Calculations on a Ga atom (with a share of the trapped electrons; neighbours O at 1.84, 1.90 and 1.96 Å; nearest metal Ga at 2.46 Å; 4.71 Å from the defect) at an O vacancy holding one H (charge -1; as H on metal; the missing O was bonded to 3 Ga; nearest metals Ga at 1.7 Å, Ga at 1.8 Å, Ga at 2.5 Å, Ga at 3.0 Å and Ga at 3.7 Å) in a-Ga$_{2}$O$_{3}$ with LAK ΔSCF on r2SCAN geometries (remark: not checked against measurements; a learned potential made the glass; metals trap two of the electrons, and in HSE06 such forms are almost never as stable as charge +1; without the cell's charged background, about 0.2 eV higher per unit of positive charge) yield an E$_{B}$(Ga 2p) − ⟨E$_{B}$(Ga 2p, defect-free film)⟩ of -0.50 eV.
With HSE06 ΔSCF on r2SCAN geometries, we obtain for a Ga atom (neighbours O at 1.76, 1.84, 1.86 and 1.89 Å; nearest metal Ga at 2.81 Å) in low-density a-InGaZnO$_{4}$ (ρ = 4.75 g/cm³) (pristine, quenched model 5) (remark: not checked against measurements; a learned potential made the glass) an E$_{B}$(Ga 2p) − ⟨E$_{B}$(Ga 2p, defect-free film)⟩ of -0.26 eV.